1. amorphous InGaZnO₄ surface with OH at an areal density of 6.9 nm⁻², C atom (bonded to H and 2 C; one of 3 alike) of intact adsorbed MgCp2, coverage 0.86 per nm²: r2SCAN ΔSCF on r2SCAN+rVV10 geometries (remark: its lab check passed, but had no case like this; one small patch, and a learned potential made the glass; the surface is metastable, as it has a lower form; partly dissociated, with a bond stretched by over 18%; a bond of the surface opens) binding energy E_b of the carbon 1s level with respect to the vacuum level of the surface without adsorbates (calibrated to one measured line) 288.64 eV
2. anatase TiO₂ with 5 Ti replaced by Zr in a supercell of 8 formula units, one quasi-random cell, stress-free, space group P2, the ideal anatase cell's axes a ≤ b: GGA-PBEsol (remark: not checked against measurements) unit cell parameter a 3.907 Å, unit-cell dimension b 3.907 Å, unit cell parameter c 10.299 Å, volume per f.u. 39.31 Å³, largest cell-angle deviation Δθ_max from 90° 0.3 deg
3. gaseous SbH2Me, name: dihydrido(methyl)antimony: B2GP-PLYP-D3(BJ)//ωB97X-D3(BJ) (remark: not checked against measurements) vertical ionization energy 9.17 eV, adiabatic ionization energy 8.64 eV
4. bare Mo(110) substrate, ordered monolayer of the thiol C4H10S (R-SH → RS* + ½ H2, R = butyl), 3.58 molecules per nm², 1 per cell: BEEF-vdW on rev-vdW-DF2 geometries (remark: not checked against measurements) grafting energy per molecule from the vapour onto the ungrafted surface (favourable when negative) -2.41 eV, work function of the surface without the monolayer 4.79 eV
5. inward diffusion of O at the Cu(110) surface, 1.8 O atoms/nm², from its most stable site on the surface to that up to 2.15 Å deep: BEEF-vdW + harmonic transition-state theory on rescaled rev-vdW-DF2 geometries and vibrations log10 of the rate coefficient in 1/s at 200 °C -5.7, log10 of the rate coefficient in 1/s at 300 °C -2.4, log10 of the rate coefficient in 1/s at 400 °C -0.1
6. gaseous NiCl, name: nickel monochloride: PBE0-D3(BJ)//ωB97X-D3(BJ) (remark: not checked against measurements) adiabatic ionization energy 9.05 eV
7. first transition state in the aqueous cleavage of the Sn-O bond of Sn(OH)3-OIn(OH)2(H2O) (a cluster model of an oxide of In, Ga, Zn or Sn, such as IGZO or ITO) by H3PO4, 3 further explicit waters, etchant at 1 mol/L, a path on which the metal first binds the new group; at this point: Sn-O forms: B3LYP-D4/C-PCM tin–oxygen separation along the bond to the leaving group 2.094 Å, magnitude of the imaginary wavenumber 65 cm⁻¹, internuclear distance of the nascent Sn–O bond 2.989 Å, ∠(forming bond, bond to LG) 71 deg
8. adsorbate-free W(110), Cl atom (bonded to 3 W of the surface) of the adsorbed product of the step HfCl4 → HfCl3* + Cl*, coverage 0.88 per nm²: RPBE ΔSCF on r2SCAN+rVV10 geometries (remark: its lab check passed, but had no case like this; the product may have lower forms) BE(Cl 2p3/2) relative to the Fermi edge with single-line experimental calibration 199.65 eV
9. diffusion of the interstitial H along the Σ5 (310)[001] symmetric tilt grain boundary in CsCl-type IrAl: r²SCAN (remark: not checked against measurements) segregation energy relative to the same defect in bulk IrAl (negative = favourable) -1.61 eV
10. reaction Ir(EtCp)(cod)* → Ir(cyclo[CCH2CH2CHCHCH2CH2CH])(EtCp)* + H* on Si-terminated IrSi(011) (axes b < a < c), cod: 1,5-cyclooctadiene: rev-vdW-DF2 (remark: this method puts whole depositions too far uphill) ΔE_r (each adsorbed species calculated separately) -0.75 eV
11. Ir(111) slab with a p(2×2) array of O adatoms in threefold fcc positions (¼ monolayer), Cl atom (in CH3AlCl; bonded to Al) of reacted AlMe2Cl (split into CH3AlCl (on Ir and O) and CH3 (on O)), coverage 0.98 per nm²: PBEsol ΔSCF on r2SCAN+rVV10 geometries (remark: not checked against measurements; other products may be lower) core-level Cl 2p3/2 binding-energy shift (relative to Cl bonded to Al in gaseous AlMe2Cl, after adding the adsorbate-free surface's work function) -1.17 eV
12. the gas-phase dissociation MoCl(CO)3 → MoCl(CO)2 + CO: ωB97M-V//ωB97X-D3(BJ) (remark: not checked against measurements; a ground state's spin is unsure) bond dissociation energy D_0 1.68 eV
13. a-SiO₂ slab with 4.1 surface OH per nm², reaction O-H* + MoO2Br2 → O-MoO2Br* + HBr at a full inhibitor layer of acetic acid (bound by AcOH + OH* → C2H3O2* + H2O; 3.4 per nm²), less one molecule per cell,, 1.45 nm² cell, gas at 10 Pa: transition-state theory on r2SCAN+rVV10 (remark: not checked against measurements; one patch of a glass that a learned potential made; the slab has a lower form; with estimated vibrations) log10 of the first-order rate constant for desorption of the gaseous product in s⁻¹ at 400 °C 12.5, log10 of the reaction probability per surface collision at 400 °C -5.0
14. a single Cu adatom on bare AlN(10-10): rev-vdW-DF2 (remark: the same calculation in r2SCAN+rVV10 missed its lab check on barriers) activation energy for adatom hopping along the easiest direction 0.530 eV, adatom migration barrier for hopping in the second most favorable direction 0.994 eV
15. the aqueous oxidation of the Si-H bond of Si(SiH3)2(OH)-H (a cluster model of silicon) by peracetic acid, 3 further explicit waters, etchant at 1 mol/L, multistep oxidation: ωB97M-V/C-PCM//B3LYP-D4 (remark: this method missed its lab check) Gibbs free energy change from the separated reactants to the product complex at 25 °C -418.9 kJ/mol
16. an isolated pair of neutral S and Xe atoms, lowest electronic state found, relative to the separate atoms: scalar-relativistic Hartree-Fock (remark: not checked against measurements) E_int at R = 2 Å 4.010 eV, E_int at R = 2.2 Å 2.548 eV, E_int at R = 2.4 Å 2.088 eV, E_int at R = 2.6 Å 1.395 eV, E_int at R = 2.8 Å 0.816 eV, E_int at R = 3 Å 0.472 eV
17. GaN(0001) with a full mixed monolayer on the first-layer Ga atoms (75% NH₂, 25% NH₃), band of the antisymmetric deformation of NH3 bonded to Ga (mixed with the scissor of NH2 bonded to Ga; 6 modes per cell), 1.0 nm² cell: GGA-PBEsol (remark: the slab has an unscreened polarization field) intensity-weighted average harmonic wavenumber 1598 cm⁻¹
18. Cl/RuAl(100) (Al-terminated surface), 1.4 Cl atoms/nm², most stable site: r2SCAN+rVV10 on rescaled rev-vdW-DF2 geometries (remark: the same calculation in rev-vdW-DF2 missed its lab check on pure metals) adsorption energy (Cl taken from gaseous HCl minus ½ H2, negative if exothermic) -2.03 eV
19. La₃Pt₃Bi₄ in I4̄3d, No. 220, r2SCAN structure: GGA-PBEsol (remark: without dispersion, so weakly bound layers or chains may lie too far apart) average carrier speed at the Fermi level 1.98 ×10⁵ m/s
20. interstitial carbon near the interfaces of SiO₂ on the polar basal faces of 4H-SiC, 0.6 Å into the amorphous SiO2 from interface 2, the C face, (000-1), of 4H-SiC against SiO2, bonded to 1 C + 2 O at charge +2, bonded to 1 C + 1 H + 1 O + 1 Si at charge -2: HISS (remark: one site in one model; one charge is only metastable; includes a wider rearrangement of the stack; the defect moves or rebonds away from this site; the same calculation in HSE06 missed its lab check) ε(-1/-2) − E_VBM, 4H-SiC 4.06 eV
21. clean Si-Co-Si trilayer-terminated CoSi₂(111), Si atom (bonded to 3 C and N) of intact adsorbed SiMe3(NMe2), coverage 0.91 per nm²: r2SCAN ΔSCF on r2SCAN+rVV10 geometries (remark: its lab check passed, but had no case like this; the hole is probably overscreened in this small cell) BE(Si 2p3/2) relative to the Fermi edge with single-line experimental calibration 101.20 eV, Si 2p3/2 binding energy shift relative to the substrate peak 1.82 eV, Si 2p3/2 XPS shift due to final-state effects, measured from the substrate's own peak 1.72 eV
22. gas-phase proton-transfer reaction SnCl₂ + HCOOH → Sn(HCOO)Cl + HCl: CCSD(T)//ωB97X-D3(BJ) (remark: the same calculation in ωB97M-V missed its lab check on activation energies; its basis overbinds saddles with such heavy atoms, so the barrier is probably too low) activation enthalpy ΔH‡ at 298 K for the singlet pathway from isolated reactants -0.8 kJ/mol
23. isolated F⁰–Xe⁰ atom pair, lowest electronic state found, spin-unrestricted: scalar-relativistic r2SCAN net number of unpaired electrons at 1.8 Å 1, net number of unpaired electrons at 2 Å 1, net number of unpaired electrons at 2.2 Å 1
24. aqueous cleavage of the Ge-Ge bond of GeH3-GeH3 (a cluster model of germanium) by F⁻, 3 further explicit waters, etchant at 1 mol/L, direct path with no adduct: r2SCAN-D4/SMD//B3LYP-D4 (remark: this method missed its lab check; the change with temperature is unreliable; ωB97M-V's barriers for Ge and SiGe are far above those from measured etch rates) base-10 logarithm of the per-bond Eyring rate in s⁻¹ at 80 °C and an etchant concentration of 1 mol L⁻¹ -9.2